First-principles data

Within r2SCAN+rVV10, the reaction La(acnac)3* → La vacancy + La(acnac)3(g) (acnac = 4-iminopent-2-en-2-olate) at a top La atom (originally bonded to 9 F) on (0001) facet of LaF<sub>3</sub> (1.33 nm² cell) (remark: not checked against measurements; a state may be metastable; crowded by its periodic images) is found to have an energy to desorb the etch product of 4.68 eV.
Within RPBE on r2SCAN geometries, Sn substituting for Hf in amorphous Hf<sub>41</sub>Si<sub>11</sub>N<sub>48</sub> (mean over sites) (remark: not checked against measurements; a learned potential made the glass; other atoms move most in some hops; some hops end in hardly any well; some hops differ from the host atom's; sites were chosen for an easy hop of the host's atom) is found to have a difference in vacancy-mediated diffusion activation energy from Hf self-diffusion, taken as barrier difference less vacancy binding energy of -1.13 eV.
Within RPBE + harmonic transition-state theory on rescaled r2SCAN geometries and vibrations, F migration by the interstitial mechanism in MoC in P-6m2 (on the way F takes a site of C and pushes that atom out, in the slowest direction, within the (001) plane) (remark: not checked against measurements; most of the impurity would be trapped at vacancies, so a measured diffusivity would be lower) is found to have a base-10 logarithm of the diffusivity D (m²/s) at 100 °C of -39.4, a base-10 logarithm of the diffusivity D (m²/s) at 400 °C of -24.9, a base-10 logarithm of the diffusivity D (m²/s) at 800 °C of -18.1, an activation energy for diffusion from the Arrhenius slope at 400 °C of 2.41 eV and a common logarithm of the diffusion frequency factor D₀ in m²/s at 400 °C of -6.8.
An O atom (bonded to 1 In and 2 Ga; 3.52 Å from the defect) at interstitial H (charge +1; as a hydroxyl; nearest metals Ga at 2.4 Å, Ga at 2.4 Å, Zn at 2.6 Å, Zn at 2.7 Å and In at 2.8 Å) in amorphous In-Ga-Zn oxide (In:Ga:Zn = 1:2:1) was studied in r2SCAN (remark: not checked against measurements; a learned potential made the glass; without the cell's charged background, about 0.2 eV higher per unit of positive charge; with the core hole its sign may differ), where its O 1s binding energy shift in the initial-state approximation, relative to the O mean in the pristine film equals 0.10 eV and its O 1s BE shift (initial state only, same atom, defective minus pristine) equals 0.11 eV.
The complex formed by a Zn vacancy defect and a F-on-O substitution in wurtzite ZnO (net spin 1 μB at charge 0 and 0 μB at charge -1) was studied in HISS (remark: such values missed their lab check), where its vertical transition energy for radiative electron capture, initial charge state 0 equals 1.09 eV, its vertical photoionization energy for electron emission from charge state -1 equals 3.10 eV, its vertical PL energy, valence band hole captured by the defect at q = -1 equals 0.37 eV and its vertical optical ionization energy, hole to the valence band, initial charge state 0 equals 2.37 eV.
Within r2SCAN on HSE06 geometries, the complex formed by a Si-on-Hf substitution and a Mg-on-Hf substitution in ordered Hf<sub>0.5</sub>Zr<sub>0.5</sub>O<sub>2</sub> in Pc (polar orthorhombic phase, Hf and Zr in alternate (001) planes, charge -1, spin 1/2, about C1 symmetry, nucleus: O with 1 Hf at 2.04 Å, 1 Zr at 2.15 Å and 1 O at 2.34 Å, with the most spin) (remark: this charge is never the stable one; in a test radical the isotropic part was over 25% off the all-electron value) is found to have a ¹⁷O Fermi contact term of -84.6 MHz and an axial component of the ¹⁷O hyperfine tensor, (A∥ − A<sub>iso</sub>)/2 of -107 MHz.
a shorted FeCAP made of (001)-oriented Pca21 Hf<sub>0.5</sub>Zr<sub>0.5</sub>O<sub>2</sub> and Ti(0001) electrodes (8 cation planes thick, ordered alloy, hcp Ti strained to fit the film, abrupt single-domain model, polarization counted from cubic fluorite, polarized from bottom to top, with one O moved from the film's outermost layer into the electrode at the bottom interface, one per 79 Å², neutral cell, planes counted from the interface that the polarization points away from) was studied in r2SCAN+rVV10 (remark: not checked against measurements; the film became distorted at an interface), where its mean net Bader charge on the cations of cation layer 7 equals 2.54 e and its mean net Bader charge on the cations of cation layer 8 equals 1.95 e.
Within PBEsol, Cl diffusion along the Σ27 (115)[1-10] symmetric tilt grain boundary in fcc Cu (remark: the same calculation in r2SCAN missed its lab check) is found to have an activation energy for diffusion along [1-10] (including any defect formation energy) of 1.00 eV, an activation energy for diffusion along [55-2] (including any defect formation energy) of 1.39 eV, an activation energy difference relative to bulk diffusion, along the easiest direction of -0.60 eV and a Q<sub>gb</sub>,min − Q<sub>bulk</sub> + E<sub>seg</sub> of -1.03 eV.